Simulation summary

- hydroxylated monoclinic HfO2(-111), with 2.3 terminal OH, 2.3 bridging OH and 2.3 H2O per nm², N atom (in C6H19HfN3; bonded to 2 C and Hf, and to Hf of the surface) of reacted Hf(NMe2)4 (split into C6H19HfN3 (with H from the slab, on Hf and O) and C2H7N (with H from the slab, with no bond to the surface)), coverage 0.76 per nm²: HSE06 ΔSCF on r2SCAN+rVV10 geometries (remark: not checked against measurements; other products may be lower) core-level N 1s binding-energy shift (relative to N bonded to 2 C and Hf in gaseous Hf(NMe2)4) -0.11 eV
- 5-atom Mg nucleus on a Ru(0001) substrate, minimum-energy configuration found, non-reacted with the surface: RPBE (remark: the same calculation in r2SCAN+rVV10 missed its lab check) binding energy per atom against isolated adatoms (positive if bound) -0.07 eV, energy to detach one atom as an isolated adatom -0.06 eV, energy per atom relative to the bulk metal -0.58 eV, binding energy per atom against free atoms (positive if bound) 1.91 eV, energy to split into adsorbed clusters of 3 and 2 atoms -0.11 eV
- near-interface Si dangling bond (back bonds: 2 Si, 1 O) in HfO2 on Si(001), 0.4 Å into the Si from interface 1, the upper (001) face of Si against HfO2, total charge 0, reaction: Si• + NH3 → Si-NH2 + H: r2SCAN+rVV10 (remark: one path at one site in one model; the bonds that change differ from those named; the released atom ends up bonded, not free; not checked against measurements) energy of the transition state relative to the neutral dangling bond alone and NH3 in the gas 0.31 eV
- NiSi2 (space group Fm-3m), Mn on Si's site: PBEsol on r2SCAN geometries (remark: not checked against measurements) solution energy (against bulk Mn and bulk Si) 0.17 eV
- one Pb atom on free-standing monolayer 1H-MoS2 with O substituting both S atoms of one column, as adsorbed: r2SCAN+rVV10 (remark: this method missed its lab check) distance from the sheet's mid-plane 3.50 Å
- Sn_3 on H-terminated Si(100)-(2×1), one H per dimer atom, most favorable stacked or standing-up configuration: r2SCAN+rVV10 (remark: the heaped form may be barely stable, or a saddle) shortest Sn-Sn distance within the cluster 2.75 Å, shortest distance to a surface H atom 2.19 Å, net Bader charge on the cluster 0.22 e, net Hirshfeld spin moment on the cluster 0.0 μB, adhesion energy against the free cluster frozen in this shape (positive if bound) 0.88 eV
- diamond (carbon), Mo at a substitutional site, defect charge +2, Mo in a relaxed off-site position, scattering by free carriers excluded, 1e20 defects per cm³: HSE06 (partly with r2SCAN force constants) + T-matrix and Boltzmann transport (remark: the same calculation in r2SCAN missed its lab check on dopants that give free carriers; from a small supercell, whose images affect the defect strongly) mean phonon-defect scattering rate from the force-constant change alone (4 THz) 0.42 ns⁻¹, mean phonon-defect scattering rate from the force-constant change alone (6 THz) 2.2 ns⁻¹, mean phonon-defect scattering rate from the force-constant change alone (8 THz) 7.9 ns⁻¹, mean phonon-defect scattering rate from the force-constant change alone (12 THz) 78 ns⁻¹, mean phonon-defect scattering rate from the force-constant change alone (16 THz) 180 ns⁻¹, mean phonon-defect scattering rate from the force-constant change alone (24 THz) 160 ns⁻¹
- dissociation of adsorbed SiH2I2 into SiHI2* and H* on Si-terminated TaSi2(10-12) bearing 7.9 CH3 per nm², A = 1.53 nm²: rev-vdW-DF2 (remark: this method missed its lab check on clean surfaces' barriers; the layer has a lower arrangement that the search missed; the surface itself rearranges; the saddle is mainly another motion than the bond's breaking; it binds differently on the clean surface; the clean surface's value is doubtful) energy of the transition state less that on the clean surface, both relative to the gas 1.36 eV
- wurtzite AlN (space group P63mc), Hf on Al's site next to Mg on Al's site, charge +1, spin 1/2, about Cs symmetry, nucleus: N with 3 Al at 1.91 Å and 1 Mg at 2.18 Å, with the most spin: DD-PBE0 on HSE06 geometries isotropic ¹⁴N hyperfine coupling a 16.4 MHz, axial ¹⁴N hyperfine coupling b (A∥ = a + 2b) 30.9 MHz, quadrupole coupling eQVzz/h of ¹⁴N 5.14 MHz, net spin on the atom (in its Voronoi cell) 0.648 electrons
- amorphous indium gallium zinc oxide with an atomic ratio of In:Ga:Zn = 3:2:1, O atom (bonded to 1 In, 1 Ga and 1 Zn; 2.61 Å from the defect) at an O vacancy (charge +2; the missing O was bonded to 1 In, 2 Ga and 1 Zn; nearest metals In at 2.3 Å, Zn at 2.4 Å, Ga at 2.6 Å, Ga at 2.7 Å and Ga at 3.1 Å): HSE06 on r2SCAN geometries (remark: such values missed their lab check; a learned potential made the glass) quadrupole coupling C_Q of ¹⁷O 2.89 MHz
- amorphous In-Zn oxide (In:Zn = 1:2), O atom (neighbours Zn at 1.87 Å (which has 3 O), Zn at 1.99 Å (4 O), Zn at 2.00 Å (4 O), Zn at 2.03 Å (4 O); 2.8 Å from the defect) at an O vacancy (charge +2; the missing O was bonded to 1 In and 3 Zn; nearest metals Zn at 1.6 Å, Zn at 2.2 Å, Zn at 2.2 Å, In at 3.2 Å and In at 3.3 Å): HSE06 ΔSCF on r2SCAN geometries (remark: not checked against measurements; a learned potential made the glass; includes a lasting rearrangement of the glass; without the cell's charged background, about 0.2 eV higher per unit of positive charge) core-level O 1s binding-energy shift (relative to its element's mean in the defect-free film) 1.04 eV
- zinc oxide, Pd atom occupying a Zn lattice site, charge 0, spin 1, about Cs symmetry, nucleus: O with 4 Zn at 1.98 to 2.00 Å, 3.06 Å from the atom with the most spin: PBEsol on HSE06 geometries isotropic ¹⁷O hyperfine coupling a -6.95 MHz, axial ¹⁷O hyperfine coupling b (A∥ = a + 2b) -1.33 MHz, quadrupole coupling eQVzz/h of ¹⁷O 0.17 MHz, net spin on the atom (in its Voronoi cell) 0.020 electrons
- clean Mo(110) surface, W atom (bonded to O and 4 Cl, and to 4 Mo of the surface) of intact adsorbed WOCl4, surface concentration Γ = 0.89 nm⁻²: PBEsol ΔSCF on r2SCAN+rVV10 geometries (remark: not checked against measurements; partly dissociated, with a bond stretched by over 18%; at best metastable, as a reacted form is lower; less sure for a transition metal in a compound) core-level W 4f7/2 binding-energy shift (relative to W bonded to O and 4 Cl in gaseous WOCl4, after adding the adsorbate-free surface's work function) -5.88 eV
- the reaction Rh(MeCp)(chd)* + O* → Rh(MeCp)* + cyclo[CH(O)CH2CH2CHCHCH]* on Rh(111), chd: 1,3-cyclohexadiene: harmonic transition-state theory on RPBE//rev-vdW-DF2 (remark: only an estimate, as no saddle converged; further bonds break past the saddle) log10 of the forward rate constant in s⁻¹ (200 °C, per site at unit coverages) -17.5, log10 of the forward rate constant in s⁻¹ (300 °C, per site at unit coverages) -12.5, log10 of the forward rate constant in s⁻¹ (400 °C, per site at unit coverages) -8.9, log10 of the backward rate constant in s⁻¹ (300 °C, per site at unit coverages) -22.2
- α-Al2O3 (space group R-3c), Tc on Al's site, charge 0, spin 1, about C1 symmetry, nucleus: Al with 6 O at 1.85 to 1.98 Å, 3.51 Å from the atom with the most spin: r2SCAN on HSE06 geometries quadrupole coupling eQVzz/h of ²⁷Al 1.76 MHz, net spin on the atom (in its Voronoi cell) 0.004 electrons
- α-cristobalite SiO2(101) with 4.9 single silanols per nm², reaction O-WCl4* + N2H4 → O-WCl3(NHNH2)* + HCl (co-reactant's ligand exchange; following O-H* + WCl5 → O-WCl4* + HCl; the grafted W is bonded to one O and one OH of the surface), 1.63 nm² cell: HSE06-D3(BJ)//r2SCAN+rVV10 (remark: not checked against measurements) adsorption energy before reaction (negative if bound) -1.80 eV, reaction energy (from the separated reactants to the separated products, at the best site found) -0.43 eV